When SnHg2SiP4 [Ama2, No. 40] is calculated with DFT-r2SCAN, the formation energy is 0.0 eV/atom. When YGaB2O6 [R-3] is calculated with DFT-PBEsol, the hole mass (harmonic mean over directions) is 2.112 m_e, the shear modulus (Hill average) is 74.57 GPa, the Young's modulus (Hill average) is 195.4 GPa, the elastic constant C11 is 335.4 GPa and the elastic constant C12 is 136.0 GPa.